Simulation summary

DD-PBE0 gives O vacancy in a-InGaZnO₄ (remark: a learned potential made the glass; not checked against measurements) a sample-to-sample standard deviation of the long-range migration barrier out of the deepest site, charge state +2 of 0.15 eV. ωB97M-V//PBE0-D3(BJ) gives the gas-phase reaction SiF3(O2CH) → SiHF3 + CO2 (remark: not checked against measurements) a ΔH^‡(298 K), single step of 232.6 kJ/mol, a Gibbs free energy of activation at 298 K and 1 bar (one step) of 236 kJ/mol, a Gibbs free energy of activation at 500 K and 1 bar (one step) of 237 kJ/mol and a Gibbs free energy of activation at 700 K and 1 bar (one step) of 239 kJ/mol. r²SCAN gives an O vacancy with added NH near the interface of amorphous HfO2 on amorphous In2O3 (0.0 Å into the amorphous HfO2 from interface 1) (remark: one site in one model; the glass itself may hold the carrier; the passivant doesn't stay bonded at the defect; includes a wider rearrangement of the stack; its depth differs with its charge; the same calculation in HSE06 missed its lab check) a trap energy E_T − E_V for the +4/+3 transition, with respect to the a-In₂O₃ valence band of 0.44 eV and a trap energy E_T − E_V for the +3/0 transition, with respect to the a-In₂O₃ valence band of 0.87 eV. r2SCAN+rVV10 gives a free-standing (0001) film of 12 cation layers cut from α (corundum, R-3c) Al2O3 (indexed on a 4.8 × 4.8 × 13.0 Å cell, bare) (remark: not checked against measurements) a surface energy per unit area (mean of both faces) of 2.15 J m-2, an energy relative to the bulk α (corundum, R-3c) phase of 218.4 meV per cation and a size of the vacuum-level shift from one face to the other of 0.00 eV. PBEsol predicts that polar orthorhombic (Pca21) HfO2 with Si on 6.25% of the cation sites (clamped to the polar phase's (001) plane at -2% biaxial strain, in its own lowest orientation, one quasi-random Hf30Si2O64 cell) (remark: not checked against measurements) has an energy relative to the polar orthorhombic Pca2_1 film of 0.0 meV per formula unit. r²SCAN predicts that Al on Si's site next to C on Si's site in β-Si3N4 in P63/m (charge -1, Cs symmetry, local vibrational mode: the 2nd highest of 2, in a phonon gap) has a fraction of the mode's kinetic energy on one N atom 1.45 Å from the defect C atom of 0.17, a fraction of the mode's kinetic energy on one N atom 1.58 Å from the defect C atom of 0.17, a kinetic energy distribution (KED) fraction for the C atom in the defect of 0.16, a kinetic energy distribution (KED) fraction for one silicon atom in the vicinity of the defect of 0.13, a proportion of the vibrational mode's kinetic energy carried by an N neighbour 1.56 Å away from the C of the defect (greater share of 2 such neighbours) of 0.04 and a KE(N)/KE(mode) for N at 1.56 Å from defect C (lower ratio of 2 such atoms) of 0.04. harmonic transition-state theory on rev-vdW-DF2 gives the reaction Ti(N(CH3)2)* → Ti(CH3NCH2)* + H* on Si/Ti-terminated C54-TiSi2(131) (axes a < b < c) (remark: this method missed its lab check on barriers; the barrier may be too low, as DFT didn't follow the whole path) a log10 of the rate constant of the forward reaction in s⁻¹ at 200 °C of 7.7, a log10 of the rate constant of the forward reaction in s⁻¹ at 300 °C of 8.6, a log10 of the rate constant of the forward reaction in s⁻¹ at 400 °C of 9.2 and a log10 of the site-normalized backward rate constant in s⁻¹ at unit coverages, 300 °C of 10.1. PBEsol (partly with r2SCAN force constants) + T-matrix and Boltzmann transport gives interstitial Cl in C in Fd-3m (charge +1, no free-carrier scattering, 1e20 defects/cm³) (remark: the same calculation in r2SCAN missed its lab check on dopants that give free carriers; from a small supercell, whose images affect the defect strongly) a κ_L at 200 K of 841 W/mK, a κ_L at 400 K of 404 W/mK and a κ_L at 600 K of 351 W/mK. ωB97M-V//ωB97X-D3(BJ) gives the reaction CBrI₂(g) + e⁻ → CBrI⁺(g) + I(g) + 2e⁻ (remark: not checked against measurements) a 0 K thermochemical limit for the reaction of 10.23 eV. r2SCAN on HSE06 geometries gives Hᵢ–N_O in zircon-type hafnium orthosilicate (charge -1, spin 1/2, about C1 symmetry, nucleus: O with 1 Si at 1.61 Å and 2 Hf at 2.21 Å, 2.21 Å from the atom with the most spin) (remark: this charge is never the stable one; in a test radical the isotropic part was over 25% off the all-electron value) an a_iso(¹⁷O) of 0.26 MHz and an axial component of the ¹⁷O hyperfine tensor, (A∥ − A_iso)/2 of -0.87 MHz. harmonic transition-state theory on r2SCAN+rVV10//rev-vdW-DF2 gives the surface reaction CH₃CNC* + O* ⟶ CH₂CNC* + OH* on the Ru(10-15) slab (remark: the same calculation in rev-vdW-DF2 missed its lab check on barriers) a log10 of the forward rate constant in site⁻¹ s⁻¹ at 200 °C and unit coverages of -4.3, a log10 of the forward rate constant in site⁻¹ s⁻¹ at 300 °C and unit coverages of -1.3, a log10 of the forward rate constant in site⁻¹ s⁻¹ at 400 °C and unit coverages of 0.8 and a log10 of the site-normalized backward rate constant in s⁻¹ at unit coverages, 300 °C of 1.3. RPBE//r2SCAN+rVV10 predicts that the reaction Mg(acac)* + Hacac(g) → Mg(acac)2* + H* (on O) at a top Mg atom (originally bonded to 5 O) on (100)-oriented MgO with a clean surface (1.41 nm² cell) (remark: not checked against measurements; a state may be metastable; crowded by its periodic images) has a reaction energy for uptake of the ligand of -0.01 eV. PBEsol gives Au adatom on AuAl(10-1) (P21/m, Al/Au-terminated) (ideal cut, lowest-energy termination, cell with β = 92°) (remark: not checked against measurements; may depend on the cell's size; this ideal face wouldn't be stable in equilibrium) an effective formation energy E_f,eff at T = 300 °C, referenced to the stoichiometric bulk of 0.08 eV. HSE06 ΔSCF on r2SCAN+rVV10 geometries predicts that an O atom (in Cl2OW; bonded to W, and to Si of the surface) of reacted WOCl4 (split into Cl2OW (on Si) and 2 × Cl (on Si)) on bare (100)-oriented silicon surface with asymmetric dimers in a primitive (2×2) pattern (coverage 0.85 per nm²) (remark: its lab check passed, but had no case like this; other products may be lower; less sure, as electrons probably drifted into a level that the hole pulls down) has an O 1s core ionization energy (relative to the vacuum level of the surface with no adsorbate, calibrated using one experimental peak) of 536.54 eV. a collision-limit estimate on r2SCAN-D4//PBE0-D3(BJ) predicts that the gas-phase reaction SnCp2 → SnCp + Cp (remark: not checked against measurements) has a common logarithm of an upper bound on the high-pressure-limit rate constant in s⁻¹ at 200 °C of -7.9, a common logarithm of an upper bound on the high-pressure-limit rate constant in s⁻¹ at 300 °C of -2.9 and a common logarithm of an upper bound on the high-pressure-limit rate constant in s⁻¹ at 400 °C of 0.6. r²SCAN gives S impurity at a Σ19 [1-10](331) symmetric tilt GB in fcc Cu (one solute atom per 1.11 nm²) (remark: not checked against measurements) a solute energy at the most stable free-surface site on either side of the fracture, relative to substitutional solution in bulk Cu (negative = segregates) of -2.52 eV. r2SCAN+rVV10 gives ZnEt2 adsorbed on a free monolayer of WSe2 (coverage 0.66 per nm², intact) a net atoms-in-molecules (Bader) charge on the adsorbate of -0.02 e and a vacuum level shift upon adsorption of -0.03 eV. ωB97M-V/SMD//B3LYP-D4 gives the aqueous cleavage of the In-N bond of [In(OH)3-NH2]⁻ (a cluster model of InN in an alkali) by OH⁻ (3 further explicit waters, etchant at 1 mol/L, hydrolysis) (remark: this method missed its lab check; the change with temperature is unreliable; continuum solvation is poor at so high a charge; the metal has fewer neighbors than in many solids, so may react far more easily than its film; the metal may hold too few waters; ωB97M-V's barriers on metals are below measured ones) an activation free energy at 80 °C (largest rise from the reactants or any earlier minimum) of 22.3 kJ/mol and a log10(k_Eyring/s⁻¹) per bond at 80 °C with 1 mol/L etchant of 9.6. r²SCAN gives zinc blende ZnO doped with 25% Mg on the cation sites (stress-free, one quasi-random Zn36Mg12O48 cell) (remark: not checked against measurements) a ΔE relative to wurtzite of 24.6 meV per formula unit. binary-encounter-Bethe (BEB) theory on Hartree-Fock orbitals with an ωB97M-V threshold gives gaseous OsS (name: osmium monosulfide) (remark: not checked against measurements; Hartree-Fock's electronic state may differ from DFT's) a rate coefficient for ionization by electron impact (Maxwell–Boltzmann distribution, k_BT_e = 2 eV) of 6e-16 m³/s, a rate coefficient for ionization by electron impact (Maxwell–Boltzmann distribution, k_BT_e = 3 eV) of 3.9e-15 m³/s, a rate coefficient for ionization by electron impact (Maxwell–Boltzmann distribution, k_BT_e = 5 eV) of 2e-14 m³/s and a rate coefficient for ionization by electron impact (Maxwell–Boltzmann distribution, k_BT_e = 10 eV) of 8.5e-14 m³/s. r2SCAN+rVV10 gives the band of the antisymmetric C-H stretch of CH3 bonded to N (the 3rd highest in wavenumber of 4 such; 2 modes per cell) at the reacting site after the step Hf(NEtMe)4 → Hf(NEtMe)3* + NEtMe* on bare α-quartz SiO2(0001), closed by siloxane bridges (1.4 nm² cell) (remark: not checked against measurements; the product may have lower forms) an infrared intensity per cell for polarization perpendicular to the surface of 6.5 km/mol. r²SCAN predicts that an isolated 1.82 nm thick (110) slab of nickel monoaluminide (NiAl) in Pm-3m (9 atomic layers, with 8.6 O atoms/nm² adsorbed in an ordered layer on the top face) has an optimized spacing between layers 1 and 2, counted from the top surface of 2.085 angstrom, an optimized spacing between layers 2 and 3, counted from the top surface of 2.016 angstrom and an optimized spacing between layers 3 and 4, counted from the top surface of 2.033 angstrom. r2SCAN with half a core hole gives an O atom (of a hydroxyl; neighbours Zn at 2.00 Å (which has 4 O), Zn at 2.06 Å (4 O), In at 2.26 Å (5 O); H at 1.000 Å; 1.0 Å from the defect) at interstitial H (charge +1; as a hydroxyl; nearest metals Zn at 2.5 Å, In at 2.5 Å, Ga at 2.5 Å, Zn at 2.6 Å and In at 2.7 Å) in amorphous In-Ga-Zn oxide (In:Ga:Zn = 1:3:2) (1 eV broadening, energy scale calibrated to ZnO's measured peak) (remark: not checked against measurements; a learned potential made the glass) a cross section at the 1st of 2 maxima in the O K-edge NEXAFS spectrum of 0.79 Mb and a cross section at the 2nd of 2 maxima in the O K-edge NEXAFS of 1.49 Mb. r2SCAN+rVV10 predicts that interstitial Au in 2H-WS2 in P63/mmc (remark: the spin is unsure; a lower state may be missing) has a number of unpaired spins in charge state +1 of 0.0, a number of unpaired spins in charge state 0 of 1, a number of unpaired spins in charge state -1 of 0.0 and a local magnetic moment on the Au atom in charge state 0, within its PAW sphere of 0.13 μB. RPBE//rev-vdW-DF2 predicts that the reaction NbH3Cp2* → NbH3(Cp)* + (Cp)* on Si-terminated NbSi2(10-12) has an activation energy from the adsorbed reactant of 0.71 eV and a transition-state energy relative to the gas-phase reactant of 0.56 eV. rev-vdW-DF2 on r2SCAN+rVV10 geometries gives the reaction Si-O + H2 → Si-H + H-O of one molecule with one Si-O bond in Si₄₀O₄₀N₁₈C₁₀H₁₄ model of amorphous SiOCN with 11 at.% hydrogen (at one 1.63 Å bond picked as typical, with the attacked Si bonded to 2 O, 1 N and 1 C, and the leaving O to 2 Si at an angle of 126° to the bond) (remark: barely checked against measurements; the glass is a bond-switching model; probably about 0.2 eV too low, to judge by coupled cluster on molecules; the attacked bond doesn't fully break) a saddle-point energy (isolated molecule + pristine glass taken as zero) of 2.75 eV and an activation barrier ΔE‡ referenced to the molecule's most stable precursor state at the bond of 2.88 eV. rev-vdW-DF2 gives the reaction HCOOH* → HCOO* + H* on Mo(111) an O-H separation at the saddle point for the dissociating bond of 1.30 angstrom, a rigid-slab imaginary frequency at the first-order saddle point, given as a positive number of 1344 cm⁻¹, a net Bader charge on the adsorbate in the activated complex of -1.14 e and a zero-point energy correction to the forward activation energy of -0.18 eV. LDA on r2SCAN+rVV10 geometries predicts that a free-standing (111) film of 5 cation layers cut from polar orthorhombic (Pca21) Hf0.5Zr0.5O2 (polar axis c, Hf and Zr in alternate planes, with 1 × (O replaced by 2 Cl) on each face per 45 Å² cell) (remark: not checked against measurements; includes the effect of the field from its faces' net charge; it may have no barrier to the lower form; only metastable) has a surface excess energy per unit area, averaged over the top and bottom surfaces and referenced to the crystal and free HCl and H₂O at 0 K of 0.886 J m-2, an energy with respect to the bulk monoclinic (P21/c) phase and isolated HCl and H₂O molecules at 0 K of 294.3 meV per cation and a ΔE_rxn per O exchanged for 2 Cl (clean-slab reference, HCl consumed, H₂O formed, negative if favored) of -1.995 eV. ωB97M-V//ωB97X-D3(BJ) gives gas-phase negative ion formation via e⁻ + ScF₃ → ScF₂ + F⁻ (remark: not checked against measurements) a 0 K thermochemical limit for the reaction of 3.44 eV. HSE06 + Boltzmann transport with a constant mean free path gives CoLuC₂ in Amm2 (r2SCAN structure, axes a < b < c) (remark: the same calculation in r2SCAN missed its lab check; a component's sign depends on the scattering that is assumed; so anisotropic that a polycrystal's value can lie far from the mean) an ordinary low-field Hall coefficient R_H for B ∥ a at 295 K (negative for electrons) of 10.3 ×10⁻¹⁰ m³/C, an ordinary low-field Hall coefficient R_H for B ∥ b at 295 K (negative for electrons) of 0.358 ×10⁻¹⁰ m³/C, a weak-field ordinary Hall constant at 295 K for a c-axis field (positive if hole-like) of -13.8 ×10⁻¹⁰ m³/C and an ordinary Hall effect (OHE) coefficient averaged over orientations at 295 K (weak field, negative for electrons) of -1.03 ×10⁻¹⁰ m³/C. r2SCAN+rVV10 predicts that HI adsorbed on TiN(111) with a full monolayer of NH at the next N lattice sites (coverage 1.08 per nm², reacted: split into I (unbound) and H (on N), 1 I-H bond opened) (remark: not checked against measurements; an idealized termination; other products may be lower) has a reaction energy for chemisorption from the gas, with reaction at the surface (negative = exothermic) of -1.16 eV. ωB97M(2) with measured sublimation enthalpies and rev-vdW-DF2's formation energy of the solid gives the reaction Ru(Me-amd)2(CO)2(g) + 6 Al(CH3)3(g) → RuAl6(s) + 2 CH3CHNCH3(g) + CH2NH(g) + HCN(g) + 2 CO(g) + 18 CH3(g) (Me-amd: N,N'-dimethylacetamidinate) (remark: the same calculation in ωB97M-V missed its lab check) an enthalpy change of the reaction at 298 K of 33.34 eV.